rock-salt ruthenium monohydride(110) slab, 7.0 Å thick film / OFR2 / E_vac − EF: 4.3 eV
orthorhombic MnCoGe(010) slab, 3.7 Å thick film / LDA / E_vac − EF: 4.2 eV
Hf2VPt(110) slab [No. 123], 9.2 Å thick film / GGA-PBEsol / E_vac − EF: 4.1 eV
Y3Co [Pnma], (001) surface, 15.4 Å film / HSE / E_vac − EF: 3.3 eV
plutonium dodecaboride(001) slab [No. 225], 7.4 Å thick film / GGA-PBEsol / E_vac − EF: 5.1 eV
MoGeSi(101) slab [No. 129], 12.4 Å thick film / vdW-DF3-opt2 / E_vac − EF: 5.0 eV
Sc2NiAg [P4/mmm], (110) surface, 4.5 Å film / r2SCAN+rVV10 / E_vac − EF: 3.4 eV
TiIr4Al5(110) slab [No. 123], 4.2 Å thick film / GGA-PBEsol / E_vac − EF: 4.8 eV
Ru4Pt [P63/mmc], (10-10) surface, 9.4 Å film / LDA / E_vac − EF: 5.1 eV
TiPtCuAl(110) slab [No. 216], 10.8 Å thick film / GGA-PBEsol / E_vac − EF: 4.4 eV
Mg8PdAu2(001) slab [No. 71], 18.7 Å thick film / v2-sregTM / E_vac − EF: 3.9 eV
YGaGe [P3m1], (11-20) surface, 8.2 Å film / GGA-PBEsol / E_vac − EF: 4.1 eV
Pt5NiCu4 [P4/mmm], (110) surface, 7.7 Å film / GGA-PBEsol / E_vac − EF: 5.3 eV
WMn2Ga(110) slab [No. 123], 8.4 Å thick film / HSE (remark: doubtful) / E_vac − EF: 4.7 eV
lanthanum diarsenide(010) slab [No. 14], 10.2 Å thick film / rev-vdW-DF2 (remark: doubtful) / E_vac − EF: 3.5 eV
NiTi(010) slab [No. 62], 6.1 Å thick film / r²SCAN / E_vac − EF: 4.4 eV
CaY2O2(100) slab [No. 139], 3.9 Å thick film / r²SCAN / E_vac − EF: 2.8 eV
copper chromium disulfide(11-20) slab [No. 160], 6.9 Å thick film / GGA-PBEsol / E_vac − EF: 4.9 eV
La3PdZn, (110) film, about 10 Å thick (on the ordered crystal's own axes), with Y for the outermost La / r²SCAN / E_vac − EF: 3.0 eV
GdAu2In(110) slab [No. 225], 4.9 Å thick film / PBEsol+SOC / E_vac − EF: 3.9 eV
Heusler TaNi2Al(110) slab, 8.4 Å thick film / r²SCAN / E_vac − EF: 4.5 eV
MgPd2(010) slab [No. 62], 8.2 Å thick film / LDA / E_vac − EF: 4.3 eV
Ti4Nb3Pt2, (10-10) film, about 8 Å thick (on the ordered crystal's own axes), with Ni for the outermost Pt / HSE12s (remark: doubtful) / E_vac − EF: 3.8 eV
Hf2Zr2CN [Cmmm], (100) surface, 11.3 Å film / HSE / E_vac − EF: 3.4 eV